Calculations on monoclinic Ag2ScAlO4 (P2/c) (2/2 superlattice) with r2SCAN yield an electron effective mass of 0.54 m_e.
Calculations on orthorhombic TaNbFe (Fmmm) with HISS+SOC yield a calculated band gap Eg of 0.00 eV.
Calculations on cubic AlTe (Fm-3m) with r2SCAN yield a mean atomic volume of 24.9 Å3/atom.
With AM05, we obtain for monoclinic Zr2TeSe (P21/c) (2/2 superlattice) a mean density of states in a window of roughly ±0.4 eV centred on EF of 0.464 states/eV per atom.